Computed values

cubic W in Im-3m, bound vacancy–bromine pair, nearest neighbors of Br: 14 W / r2SCAN / Br LVM energy (lowest of 3 modes, fixed host) 9 meV / Br vibrational energy ħω (middle of three modes, frozen host lattice) 9 meV / highest vibrational mode energy ħω of Br (host atoms fixed) 9 meV
Mo in Im-3m, interstitial Br, most stable site, Br next to 5 Mo, host Mo displaced off the lattice sites / r2SCAN / Br LVM energy (lowest of 3 modes, fixed host) 18 meV / Br vibrational energy ħω (middle of three modes, frozen host lattice) 40 meV / highest vibrational mode energy ħω of Br (host atoms fixed) 42 meV